With PBE+D3(BJ), we obtain for a sheet of ScSbSe2Te (R3m) (2 layers) an average nearest-neighbour interatomic distance of 2.798 Å, a vertical height h between the lowest and highest atoms of 16.34 Å and an average spacing between neighboring layers of 9.662 Å.
Calculations on a (11-20)-oriented SrCdF4 surface (R-3m) (5.9 Å thick film) with PBEsol yield an average nearest-neighbour interatomic distance of 2.312 Å, a vertical distance between the film's topmost and bottommost nuclei of 4.058 Å and a shortest interatomic distance d_min of 2.245 Å.
Calculations on a (001)-oriented HfGa2 surface (I41/amd) (18.9 Å thick film) with PBEsol yield an average nearest-neighbour interatomic distance of 2.761 Å, a vertical distance between the film's topmost and bottommost nuclei of 17.10 Å and a shortest interatomic distance d_min of 2.735 Å.
With PBEsol, we obtain for a (110)-oriented film of SiO2 (silicon dioxide) (approximately 12 Å thick, with S on the outermost O sites) an average nearest-neighbour interatomic distance of 1.789 Å, a vertical height h between the lowest and highest atoms of 12.53 Å and a dNN between a substituted site and the rest of the film of 2.094 Å.
With PBE+D3(BJ), we obtain for a freestanding sheet of ordered WSe0.25S1.75 (R3m) (2-layer) an average nearest-neighbour interatomic distance of 2.419 Å, a vertical height h between the lowest and highest atoms of 9.430 Å and an average spacing between neighboring layers of 6.117 Å.
Calculations on a (11-20)-oriented HT-lithium cobaltate surface (5.6 Å thick film) with PBEsol yield an average nearest-neighbour interatomic distance of 1.868 Å, a vertical distance between the film's topmost and bottommost nuclei of 4.086 Å and a shortest interatomic distance d_min of 1.832 Å.
Calculations on a freestanding sheet of YMoSe3 (P3m1) (number of layers: 1) with PBE+D3(BJ) yield an average nearest-neighbour interatomic distance of 2.544 Å, a vertical height h between the lowest and highest atoms of 6.637 Å and a unit cell dimension a of 3.955 Å.
Calculations on a (0001) film of Bi (about 8 Å thick, with In for the outermost Bi) with PBEsol yield an average nearest-neighbour interatomic distance of 2.938 Å, a vertical height h between the lowest and highest atoms of 4.941 Å and a dNN between a substituted site and the rest of the film of 2.938 Å.
With PBE, we obtain for a (11-20)-oriented HfTaC2 surface (R-3m) (4.8 Å thick film) an average nearest-neighbour interatomic distance of 2.192 Å, a vertical distance between the film's topmost and bottommost nuclei of 3.209 Å and a shortest interatomic distance d_min of 2.157 Å.
Calculations on a (100)-oriented ordered PdGe0.5Si0.5 surface (Pmn21) (6.9 Å thick film) with PBE yield an average nearest-neighbour interatomic distance of 2.433 Å, a vertical distance between the film's topmost and bottommost nuclei of 5.161 Å and a shortest interatomic distance d_min of 2.367 Å.
With PBE, we obtain for a (11-20)-oriented In2AlAsSb2 surface (P3m1) (4.5 Å thick film) an average nearest-neighbour interatomic distance of 2.642 Å, a vertical distance between the film's topmost and bottommost nuclei of 3.200 Å and a shortest interatomic distance d_min of 2.430 Å.
Calculations on a (010)-oriented monoclinic strontium zinc tungstate surface (11.2 Å thick film) with PBEsol yield an average nearest-neighbour interatomic distance of 1.993 Å, a vertical distance between the film's topmost and bottommost nuclei of 10.80 Å and a shortest interatomic distance d_min of 1.787 Å.
With PBEsol, we obtain for a (110)-oriented film of LaCu2In (approximately 7 Å thick, with Au on the outermost In sites) an average nearest-neighbour interatomic distance of 2.733 Å, a vertical height h between the lowest and highest atoms of 5.003 Å and a dNN between a substituted site and the rest of the film of 2.752 Å.
With PBE, we obtain for a (001)-oriented rock salt hafnium mononitride surface (6.8 Å thick film) an average nearest-neighbour interatomic distance of 2.210 Å, a vertical distance between the film's topmost and bottommost nuclei of 4.740 Å and a shortest interatomic distance d_min of 2.138 Å.
Calculations on the (11-20) surface of Cd2PCl (P3m1) (4.3 Å film) with r2SCAN yield an average nearest-neighbour interatomic distance of 2.469 Å, a vertical distance between the film's topmost and bottommost nuclei of 3.136 Å and a shortest interatomic distance d_min of 2.423 Å.
Calculations on the (010) surface of CaTi2O5 (Pmmn) (11.8 Å film) with PBE yield an average nearest-neighbour interatomic distance of 1.882 Å, a vertical distance between the film's topmost and bottommost nuclei of 10.24 Å and a shortest interatomic distance d_min of 1.710 Å.